Crystal, Space group, Theory, Lowest optical phonon at the zone centre (negative if imaginary) [cm⁻¹]
Mn2NiAuSb2, "R3m, rhombohedral", PET-OMat-S (machine-learned potential), 54.87